Simulation summary

With r²SCAN, we obtain for hexagonal CsSnP (P63mc, No. 186) a cell volume per atom of 33.8 Å3/atom.
With r²SCAN, we obtain for SrY2Sc2Si2S (P4/mmm) a cell volume per atom of 24.2 Å3/atom.
With HSE06, we obtain for monoclinic PbGe7O16 (P2, No. 3) a cell volume per atom of 16.2 Å3/atom.
Calculations on Na2LiSn3N3 (P31m) with r2SCAN+rVV10 yield a cell volume per atom of 16.8 Å3/atom.
Calculations on rhombohedral CsSc2PaS4 (R-3m, No. 166) with r²SCAN yield a cell volume per atom of 22.2 Å3/atom.
Calculations on Ta3Fe4AlSb2 (P3m1) with r²SCAN yield a cell volume per atom of 15.4 Å3/atom.
With r2SCAN+U, we obtain for monoclinic MnTi3O8 (P2, No. 3) a cell volume per atom of 10.0 Å3/atom.
Calculations on cubic Ac4Si3 (I-43d, No. 220) with r2SCAN+rVV10 yield a cell volume per atom of 32.6 Å3/atom.